Simulation summary

amorphous In-Ga-Zn oxide (In:Ga:Zn = 3:2:1), In atom (with a share of the trapped electrons; neighbours O at 2.18, 2.19 and 2.36 Å; nearest metal Zn at 3.01 Å; 2.35 Å from the defect) at an O vacancy holding one H (charge -1; as H on metal; the missing O was bonded to 4 In; nearest metals In at 1.9 Å, In at 2.1 Å, In at 2.4 Å, In at 2.9 Å and Ga at 3.5 Å) by DFT-r2SCAN (remark: not checked against measurements; a learned potential made the glass; it may ionize in a larger cell; metals trap two of the electrons, and in HSE06 such forms are almost never as stable as charge +1; without the cell's charged background, about 0.2 eV higher per unit of positive charge; with the core hole its sign may differ) -> initial-state In 1s binding-energy shift (relative to its element's mean in the defect-free film) -0.14 eV, initial-state In 1s binding-energy shift (relative to the same atom without the defect) -0.24 eV
amorphous InGaZnO4, In atom (bonded to 6 O; 3.98 Å from the defect) at an O vacancy holding one H (charge -1; as H on metal; the missing O was bonded to 1 In, 2 Ga and 1 Zn; nearest metals Zn at 1.9 Å, Ga at 1.9 Å, In at 2.5 Å, Ga at 2.9 Å and Ga at 3.1 Å) by DFT-r2SCAN (remark: not checked against measurements; a learned potential made the glass; it may ionize in a larger cell; metals trap two of the electrons, and in HSE06 such forms are almost never as stable as charge +1; includes a lasting rearrangement of the glass; without the cell's charged background, about 0.2 eV higher per unit of positive charge; with the core hole its sign may differ) -> initial-state In 1s binding-energy shift (relative to its element's mean in the defect-free film) 0.74 eV, initial-state In 1s binding-energy shift (relative to the same atom without the defect) 0.00 eV
amorphous In-Ga-Zn oxide (In:Ga:Zn = 10:1:1), In atom (neighbours O at 2.10, 2.16, 2.17 and 2.36 Å; H at 1.85 Å; nearest metal Zn at 2.96 Å; 1.85 Å from the defect) at an O vacancy with one H 3.6 Å away (charge -1; as H on metal; the missing O was bonded to 3 In and 1 Zn; the metals nearest to the vacant site are In at 1.7 Å, In at 2.0 Å, In at 2.3 Å, In at 3.5 Å and In at 3.9 Å) by DFT-r2SCAN (remark: not checked against measurements; a learned potential made the glass; it may ionize in a larger cell; metals trap two of the electrons, and in HSE06 such forms are almost never as stable as charge +1; without the cell's charged background, about 0.2 eV higher per unit of positive charge; with the core hole its sign may differ) -> initial-state In 1s binding-energy shift (relative to its element's mean in the defect-free film) 0.40 eV, initial-state In 1s binding-energy shift (relative to the same atom without the defect) 0.47 eV
amorphous indium-zinc oxide (1:2 In:Zn), In atom (bonded to 6 O; 3.93 Å from the defect) at an O vacancy (charge +2; the missing O was bonded to 4 Zn; nearest metals Zn at 2.0 Å, Zn at 2.4 Å, Zn at 2.8 Å, Zn at 2.8 Å and Zn at 3.1 Å) by DFT-r2SCAN (remark: not checked against measurements; a learned potential made the glass; includes a lasting rearrangement of the glass; without the cell's charged background, about 0.2 eV higher per unit of positive charge; with the core hole its sign may differ) -> initial-state In 1s binding-energy shift (relative to its element's mean in the defect-free film) -0.13 eV, initial-state In 1s binding-energy shift (relative to the same atom without the defect) 0.05 eV
amorphous In-Ga oxide (In:Ga = 1:2), In atom (bonded to 5 O; 3.16 Å from the defect) at interstitial H (charge -1; as a hydroxyl; nearest metals Ga at 2.5 Å, Ga at 2.6 Å, In at 2.7 Å, In at 3.2 Å and Ga at 3.2 Å) by DFT-r2SCAN (remark: not checked against measurements; a learned potential made the glass; metals trap two of the electrons, and in HSE06 such forms are almost never as stable as charge +1; without the cell's charged background, about 0.2 eV higher per unit of positive charge; with the core hole its sign may differ) -> initial-state In 1s binding-energy shift (relative to its element's mean in the defect-free film) 0.42 eV, initial-state In 1s binding-energy shift (relative to the same atom without the defect) -0.01 eV
amorphous indium-zinc oxide (5:1 In:Zn), In atom (bonded to 5 O; 2.95 Å from the defect) at an O vacancy holding two H (charge 0; as two H on metals; the missing O was bonded to 2 In and 1 Zn; nearest metals Zn at 1.9 Å, In at 2.2 Å, In at 2.4 Å, Zn at 3.2 Å and In at 3.4 Å) by DFT-r2SCAN (remark: not checked against measurements; a learned potential made the glass; the structure isn't a minimum in HSE06; with the core hole its sign may differ) -> initial-state In 1s binding-energy shift (relative to its element's mean in the defect-free film) -0.06 eV, initial-state In 1s binding-energy shift (relative to the same atom without the defect) 0.02 eV
amorphous indium-gallium oxide (3:1 In:Ga), In atom (bonded to 5 O; to 6 O without the defect; 2.61 Å from the defect) at an O vacancy (charge +2; the missing O was bonded to 2 In and 2 Ga; nearest metals Ga at 2.3 Å, In at 2.3 Å, Ga at 2.4 Å, In at 2.6 Å and Ga at 3.4 Å) by DFT-r2SCAN (remark: not checked against measurements; a learned potential made the glass; includes a lasting rearrangement of the glass; without the cell's charged background, about 0.2 eV higher per unit of positive charge; with the core hole its sign may differ) -> initial-state In 1s binding-energy shift (relative to its element's mean in the defect-free film) 0.05 eV, initial-state In 1s binding-energy shift (relative to the same atom without the defect) 0.13 eV
amorphous phase of In-Ga-Zn-O with 3:1:2 cation stoichiometry, In atom (bonded to 6 O; 3.99 Å from the defect) at interstitial H (charge -1; as H on metal; nearest metals Zn at 1.6 Å, Zn at 1.8 Å, Zn at 3.0 Å, Zn at 3.6 Å and Ga at 3.7 Å) by DFT-r2SCAN (remark: not checked against measurements; a learned potential made the glass; usually not the lowest form at this charge; includes a lasting rearrangement of the glass; without the cell's charged background, about 0.2 eV higher per unit of positive charge; with the core hole its sign may differ) -> initial-state In 1s binding-energy shift (relative to its element's mean in the defect-free film) -0.14 eV, initial-state In 1s binding-energy shift (relative to the same atom without the defect) -0.03 eV
amorphous phase of In-Ga-Zn-O with 4:1:1 cation stoichiometry, In atom (bonded to 5 O; 3.42 Å from the defect) at interstitial H (charge +1; as a hydroxyl; nearest metals Ga at 2.3 Å, Ga at 2.6 Å, In at 2.7 Å, Zn at 3.2 Å and In at 3.2 Å) by DFT-r2SCAN (remark: not checked against measurements; a learned potential made the glass; without the cell's charged background, about 0.2 eV higher per unit of positive charge; with the core hole its sign may differ) -> initial-state In 1s binding-energy shift (relative to its element's mean in the defect-free film) 0.23 eV, initial-state In 1s binding-energy shift (relative to the same atom without the defect) -0.02 eV
amorphous phase of In-Ga-Zn-O with 2:1:2 cation stoichiometry, In atom (bonded to 5 O; 3.93 Å from the defect) at interstitial H (charge -1; as a hydroxyl; nearest metals Zn at 2.6 Å, In at 2.6 Å, In at 2.9 Å, In at 2.9 Å and In at 3.0 Å) by DFT-r2SCAN (remark: not checked against measurements; a learned potential made the glass; it may ionize in a larger cell; metals trap two of the electrons, and in HSE06 such forms are almost never as stable as charge +1; without the cell's charged background, about 0.2 eV higher per unit of positive charge; with the core hole its sign may differ) -> initial-state In 1s binding-energy shift (relative to its element's mean in the defect-free film) -0.20 eV, initial-state In 1s binding-energy shift (relative to the same atom without the defect) 0.06 eV
glassy In2O3, In atom (bonded to 5 O; to 6 O without the defect; 2.38 Å from the defect) at an O vacancy (charge 0; the missing O was bonded to 4 In; nearest metals In at 1.9 Å, In at 2.0 Å, In at 2.4 Å, In at 2.5 Å and In at 3.6 Å) by DFT-r2SCAN (remark: not checked against measurements; a learned potential made the glass; it may ionize in a larger cell; with the core hole its sign may differ) -> initial-state In 1s binding-energy shift (relative to its element's mean in the defect-free film) -0.24 eV, initial-state In 1s binding-energy shift (relative to the same atom without the defect) 0.46 eV
amorphous In-Zn oxide (In:Zn = 1:1), In atom (bonded to 6 O; 3.61 Å from the defect) at an O vacancy holding one H (charge +1; as H on metal; the missing O was bonded to 2 In and 2 Zn; nearest metals Zn at 1.9 Å, In at 2.1 Å, Zn at 2.6 Å, In at 3.0 Å and In at 3.6 Å) by DFT-r2SCAN (remark: not checked against measurements; a learned potential made the glass; without the cell's charged background, about 0.2 eV higher per unit of positive charge; with the core hole its sign may differ) -> initial-state In 1s binding-energy shift (relative to its element's mean in the defect-free film) -0.14 eV, initial-state In 1s binding-energy shift (relative to the same atom without the defect) -0.04 eV
amorphous indium-gallium oxide (1:1 In:Ga), In atom (with a share of the trapped electrons; neighbours O at 2.09, 2.22, 2.24 and 2.27 Å; nearest metal Ga at 2.66 Å; 2.82 Å from the defect) at an O vacancy holding one H (charge -1; as H on metal; the missing O was bonded to 1 In and 2 Ga; nearest metals Ga at 2.0 Å, Ga at 2.2 Å, In at 2.3 Å, In at 2.8 Å and In at 3.5 Å) by DFT-r2SCAN (remark: not checked against measurements; a learned potential made the glass; metals trap two of the electrons, and in HSE06 such forms are almost never as stable as charge +1; includes a lasting rearrangement of the glass; without the cell's charged background, about 0.2 eV higher per unit of positive charge; with the core hole its sign may differ) -> initial-state In 1s binding-energy shift (relative to its element's mean in the defect-free film) 0.27 eV, initial-state In 1s binding-energy shift (relative to the same atom without the defect) 0.29 eV